Simulation summary

Task: estimate the r2SCAN+rVV10 result for a top Ni atom (originally bonded to 5 Cl) carrying 1 NMe3 on (10-14) surface of NiCl$_{2}$ (surface unit cell of 1.44 nm²).
Answer: Bader charge of the Ni atom 1.12 e, total Bader charge of the ligands 0.15 e, outward displacement of the Ni atom 0.37 Å, length of the Ni atom's shortest bond to the surface 2.36 Å and number of the Ni atom's remaining bonds to the surface 5